First-principles data

compound & symmetry & case & method & result \\
\hline
Y$_{2}$O$_{2}$Te & Amm2, No. 38 & - & DD-r2SCANH with spin-orbit coupling & theoretical band gap 2.5 eV \\
WMoAs4Te4 & Pmma, orthorhombic & - & DD-r2SCANH with spin-orbit coupling & excess of the least direct gap over the band gap by DD-r2SCANH 0.33 eV \\
Ge$_{3}$Si$_{2}$ & P4$_{1}$2$_{1}$2, No. 92 & - & r2SCAN+rVV10 & shear modulus 54 GPa; Young's modulus 132 GPa \\
Re$_{6}$Pb$_{4}$O$_{19}$ & I23, No. 197 & - & r²SCAN & formation energy -1.6 eV/atom \\
GaAl2Te3 & C2/m & Sb on Te's site & r2SCAN+rVV10, against HSE06's band edges & defect's donor level, below the conduction-band bottom 1.95 eV; defect's acceptor level, above the valence-band top 0.45 eV; defect's deepest level, from the nearer band edge 0.45 eV; peak energy of the acceptor's emission 1.25 eV; defect's classical barrier to capture 1.31 eV \\
AgTlO$_{2}$ & R$\bar{3}$m, No. 166 & - & HSE06 & theoretical least direct gap 0.74 eV; theoretical band gap with spin-orbit coupling 0.26 eV \\
Co2Pt9 & P-3m1 & - & r²SCAN & volume 15 Å³/atom \\
MgBi$_{2}$O$_{4}$ & P4$_{2}$/mbc, No. 135 & - & r2SCAN+rVV10 & magnetic moment 0.0 μB/atom \\